Calculated properties

When Ti₃Ag₂Ge₃ (Pmmn) is calculated with r²SCAN, the ρ is 7.24 g/cm^3, the decomposition energy (negative if stable) is 62 meV/atom, the cohesive energy E_c is 4.36 eV atom⁻¹ and the DOS(E_F) is 0.38 per eV per atom. When Mn₂AlSn₃Si₃ (I4mm) (double counting: fixed, bands: pbesol, kelvin: 600) is calculated with PBEsol+DMFT at 600 K with a fixed double counting, the DMFT magnetic-ion character of the band-edge states (lesser of the two edge values, 0 if there is no gap or a broad band defines it) is 0.00 %.